Simulation summary

Formula & Symmetry & System & Functional & Remark & Result \\
\hline
diamond (carbon) & - & carbon-carbon pair (C_i–C_i), charge +1, spin 1/2, about C2h symmetry, nucleus: C with 4 C at 1.41 to 1.60 Å, 1.98 Å from the atom with the most spin, mean of 2 alike & HSE06 & - & isotropic ¹³C hyperfine coupling constant 33.4 MHz; axial component b of the carbon-13 hyperfine tensor (A∥ = a + 2b) 2.62 MHz; ∫(ρ↑ − ρ↓) dV over the atom's Voronoi cell 0.021 electrons; local s-channel spin population (PAW-sphere projection) 0.005 electrons; integrated p spin density inside the atomic PAW sphere 0.010 electrons \\
4H-SiC & P63mc & O on C's site next to a vacancy of C, 4H polytype, charge 0, on the C site with 4 Si at 1.89 Å and the C site with 4 Si at 1.88 to 1.90 Å, atom: Si with 2 C at 2.16 to 2.17 Å and 3 Si at 2.30 to 2.42 Å, 1.0 Å from the defect & r²SCAN & the vacancy's electrons may be shared out unevenly & Si Bader charge q (ground state) 1.21 e; change in Si Bader charge relative to the perfect crystal -1.52 e \\
Pd & Fm-3m & Cl migration by the interstitial mechanism, at the highest saddle for diffusion in three dimensions, Cl next to 7 Pd & r²SCAN & run without spin, though r2SCAN would give the crystal moments & vibrational quantum of Cl for the lower of two modes orthogonal to the reaction coordinate (rigid host) 49 meV; higher Cl vibrational frequency ħω normal to the jump path in a rigid host lattice 49 meV \\
gas-phase dissociation AlCl2(NMe3) → AlCl2 + NMe3 & - & - & r2SCAN-D4//ωB97X-D3(BJ) & not checked against measurements & 0 K bond dissociation energy 1.41 eV \\
bcc Mo(110) / 14.2 O atoms per nm² / bcc W(110) junction & - & listed from the bottom up, strained by up to 0.3%, close-packed rows parallel & PBEsol + Landauer transport & the same calculation in r2SCAN missed its lab check on sharp joins of pure metals; an idealized interface & RA 4.05 fΩ m²; average probability that an electron coming from the lower Mo is reflected 83.3 %; average probability that an electron coming from the upper W is reflected 77.6 %; Landauer conductance per unit cross-sectional area 0.1987 ×10¹⁵ S/m² \\
the reaction AlClF* → AlCl* + F* on Al-terminated Al3Ta(110) & - & - & harmonic transition-state theory on optB88-vdW//rev-vdW-DF2 & the same calculation in rev-vdW-DF2 missed its lab check on barriers & log10(k_f/s⁻¹) at 200 °C 6.0; log10(k_f/s⁻¹) at 300 °C 7.3; log10(k_f/s⁻¹) at 400 °C 8.1; log10 k_b (s⁻¹ per site, unit coverages) at 300 °C 12.8 \\
clean bixbyite Y2O3(111) surface & - & surface Y atom (bonded to 5 O; 0.8 Å below the surface's top heavy atom; one of 12 alike) & HSE06 ΔSCF on r2SCAN+rVV10 geometries & its lab check passed, but had no case like this; its calibration, in a metal, may not carry over; less sure for a transition metal in a compound & Y 3d5/2 core-electron binding energy (CEBE) relative to vacuum after calibration to a single measured line 160.91 eV \\
gas-phase dissociation GaMe(OH)2⁻ → GaMe(OH) + OH⁻ & - & - & ωB97M-V//ωB97X-D3(BJ) & not checked against measurements & fragmentation energy at 0 K 2.88 eV \\
InGaZnO4 (amorphous, quench rate = 270 K/ps) & - & O atom (bonded to 2 In and 1 Ga; 3.77 Å from the defect) at interstitial H (charge -1; as H on metal; nearest metals Zn at 1.6 Å, In at 1.8 Å, Ga at 2.5 Å, Zn at 3.0 Å and In at 3.2 Å) & LAK on r2SCAN geometries & such values missed their lab check; a learned potential made the glass; usually not the lowest form at this charge & C_Q(¹⁷O) 4.06 MHz \\
tricarbonyl(1,3-cyclohexadiene)ruthenium adsorbed on bare W(110) & - & coverage 0.88 per nm², intact & r2SCAN+rVV10 & this method missed its lab check; at best metastable, as a reacted form is lower in r2SCAN+rVV10 & adsorption energy E_ads (negative = exothermic) -5.76 eV \\
polar orthorhombic (Pca21) ZrO2 with Ge on 6.25% of the cation sites & - & (001) film at +2% biaxial strain, one quasi-random Zr30Ge2O64 cell, uniform polarization reversal with oxygen crossing the cation planes, through Pbcm & LDA & the same calculation in r2SCAN+rVV10 missed its lab check; real films switch at far lower fields & intrinsic coercive field from the maximum slope of the switching path, forward 17.5 MV/cm; backward intrinsic coercive field (maximum-slope estimate from the switching path) 17.8 MV/cm \\
AlN(10-10) passivated with one NH2 group on every outermost Al and one H atom on every outermost N & - & band of the N-H stretch of NH bonded to Al and Hf (one mode per cell) at the reacting site after the step N-H* + Hf(NMe2)4 → N-Hf(NMe2)3* + HNMe2, 0.9 nm² cell & rev-vdW-DF2 & not checked against measurements; the product may have lower forms & IR intensity per cell with the field normal to the surface 0.9 km/mol \\
gas-phase dissociative electron attachment e⁻ + ZrMeF → ZrMe⁻ + F & - & - & PBE0-D3(BJ)//ωB97X-D3(BJ) & not checked against measurements; a ground state's spin is unsure & thermochemical reaction threshold ΔE(0 K) 6.01 eV \\
reactant complex of the gas-phase reaction MoH2Cp2 + Si(OH)(OSiH3)3 → MoHCp2(OH) + SiH(OSiH3)3 & - & singlet; second reactant: a molecular model of a lone silanol; surface modeled: silica & PW6B95-D3(BJ)//ωB97X-D3(BJ) & not checked against measurements & 298 K enthalpy referenced to the isolated reactants -51.4 kJ mol⁻¹ \\
monoclinic P21/c HfO2 doped with 12.5% Ti on the cation sites & - & clamped to the polar phase's (001) plane at 0% biaxial strain, in its own lowest orientation, one quasi-random Hf28Ti4O64 cell & r2SCAN+rVV10 & - & theoretical density 9.649 g cm⁻³; effective IR-active phonon frequency 334 cm⁻¹ \\
metallic silver (Ag) & Fm-3m & substitutional Se on the Ag site at the (111) intrinsic stacking fault, relative to its site in the bulk & RPBE on rescaled r2SCAN geometries (VASP) & not checked against measurements & site energy ΔE in a hexagonal (ABA) stacking environment, 1.2 Å from the central plane of the planar defect -0.035 eV; site energy ΔE in a cubic (ABC) stacking environment, 3.6 Å from the central plane of the planar defect -0.017 eV \\
gas-phase reaction Zn(iBu)2 → Zn(iBu) + iBu & - & - & ωB97M-V//PBE0-D3(BJ) & this method missed its lab check & BDE at 298 K 290.6 kJ mol⁻¹; Gibbs free energy of reaction at 298 K and 1 bar 231 kJ mol⁻¹; Gibbs free energy of reaction at 500 K and 1 bar 187 kJ mol⁻¹; Gibbs free energy of reaction at 700 K and 1 bar 143 kJ mol⁻¹ \\
intact Si–Si bond close to the Si4O5N2/Si(001) interface & - & 1.0 Å into the Si from interface 1, total charge 0, reaction: Si-Si + H2O → Si-OH + H-Si & r²SCAN & one path at one site in one model; not checked against measurements & energy of the initial state with respect to the neutral site plus free H2O -0.42 eV; energy of the transition state with respect to the neutral site plus free H2O 1.65 eV; relative energy of the final state (zero: separated neutral site and H2O gas molecule) -0.19 eV \\
nickel monoaluminide (NiAl) & Pm-3m & [1-11] step on the (110) surface, unreconstructed, one layer high, from the vicinal (5 4 -1) surface with terraces 10.5 Å wide, for the Ni atom with 8 neighbours within 2.98 Å & PBEsol & - & z − z_bulk (z along the outward normal of the vicinal surface) -0.22 Å; average bond length change relative to bulk -3.5 %; occupied d-band center relative to the Fermi level -1.81 eV \\
thiophene adsorbed on α-cristobalite SiO2(101) with 2.4 OSiMe3 and 2.4 OH per nm² & - & coverage 0.61 per nm², intact & RPBE-D3//r2SCAN+rVV10 & not checked against measurements; one of several forms of this termination & adsorption energy E_ads (negative = exothermic) -0.47 eV \\
bare Co(0001) & - & Cl atom (in Cl3Hf; bonded to Hf, and to Co of the surface) of the adsorbed product of the step HfCl4 → HfCl3* + Cl*, coverage 1.19 per nm² & r2SCAN on r2SCAN+rVV10 geometries & the product may have lower forms & ground-state QTAIM charge of Cl -0.62 e; atoms-in-molecules (AIM) charge on Cl with the core vacancy present and its charge counted -0.01 e; Bader electron gain ΔN of the adsorbate in response to core ionization (overestimates the transferred charge) 0.61 \\
the gas-phase ion-pair formation e⁻ + CH2OMe → OCH3⁺ (rearranged) + CH2⁻ + e⁻ & - & parent molecule: methoxymethyl radical & PBE0-D3(BJ)//ωB97X-D3(BJ) & not checked against measurements & thermochemical reaction threshold ΔE(0 K) 10.89 eV \\
the gas-phase dissociative electron attachment e⁻ + AsHCl2 → AsCl2⁻ + H & - & - & r2SCAN-D4//ωB97X-D3(BJ) & not checked against measurements; a ground state's spin is unsure & thermochemical reaction threshold ΔE(0 K) 1.05 eV \\
β-gallium sesquioxide & - & selenium incorporated on the oxygen sublattice (SeO), threefold (two octahedral Ga neighbors) O site, neutral, 1e20 defects/cm³ & r2SCAN + T-matrix and Boltzmann transport & this method missed its lab check; the longest shear waves are probably too slow & average defect scattering rate of 1 THz phonons from mass contrast alone 0.068 ns⁻¹ \\